According to transition-state theory on ωB97M-V//r²SCAN+rVV10, bis(tert-butylimido)bis(dimethylamido)molybdenum adsorbed on a full inhibitor layer of bis(dimethylamino)dimethylsilane (bound by SiMe2(NMe2)2 + H* → SiC4H12N* + C2H7N; 2.1 per nm²) on amorphous SiO2 surface bearing 4.1 OH groups per nm² (slab cell with a surface area of 1.45 nm²) (remark: not checked against measurements; one patch of a glass that a learned potential made; the slab has a lower form; with estimated vibrations) has a log10 of the rate constant of molecular desorption in s⁻¹ (150 °C) of 10.4 and a log10 of the rate constant of molecular desorption in s⁻¹ (250 °C) of 12.2.